Simulation summary

r²SCAN+D3(BJ) predicts that CSe2 [P42/mnm] (at 3 GPa) (remark: doubtful) has a hole mass (harmonic mean over directions) of 0.539 m_e.
r²SCAN+SOC predicts that CdPb₄S₂Se₃ [R-3m, #166] (on the lattice of Pb4MgS2Se3) has a hole mass (harmonic mean over directions) of 0.129 m_e.
SG4 predicts that Ti6Ga2Se [Fm-3m] (remark: doubtful: the gap is so narrow that the bands may be inverted) has a hole mass (harmonic mean over directions) of 0.694 m_e.
LDA predicts that gallium aluminum phosphide (GaAlP₂) [P3m1, #156] (+2% biaxial strain in the (0001) plane) has a hole mass (harmonic mean over directions) of 0.286 m_e, an energy relative to the unstrained cell of 9.636 meV/atom and a mean in-plane stress, positive in tension of 3.802 GPa.
r2SCAN predicts that tetragonal Mg₂O₄Ti (remark: doubtful) has a hole mass (harmonic mean over directions) of 1.877 m_e.
r²SCAN+rVV10 gives β-HgI₂ (remark: doubtful) a hole mass (harmonic mean over directions) of 0.888 m_e. Experimentally, HgI2 (phase not stated) has a hole mass of 1.55 m_e (along c, polaron mass, at 5 K or lower, cyclotron resonance).
r2SCAN predicts that potassium silver lead selenide (KAgPbSe₂) [P2/c, #13] has a hole mass (harmonic mean over directions) of 0.798 m_e.
HSE06 predicts that La2Hf2O7 [P21] (remark: doubtful) has a hole mass (harmonic mean over directions) of 3.078 m_e.